At the r2SCAN level, the (1 1̄ 1) face of Mn-Ga compound MnGa₂ (space group P1̄, triclinic) shows a work function of 4.19 eV.